{"formula": "amorphous HfO₂ with 6.7 OH/nm²", "case": "reaction [C5H9O2]* + Hf(NMe2)4 → NMe2* + [C5H9O2]Hf(NMe2)3* (Hf(NMe2)4 = tetrakis(dimethylamido)hafnium) at a full inhibitor layer of pivalic acid (bound by tBuCOOH + OH* → C5H9O2* + H2O; 3.3 per nm²), less one molecule per cell,, at a gas pressure of 10 Pa, in a 1.19 nm² simulation cell", "xc": "transition-state theory on HSE06-D3(BJ)//r2SCAN+rVV10", "remark": "not checked against measurements; from a constrained structure, not a true saddle; one patch of a glass that a learned potential made; with estimated vibrations", "common logarithm of the forward reaction rate coefficient (per second, from the adsorbed state) at 250 °C": -1.1}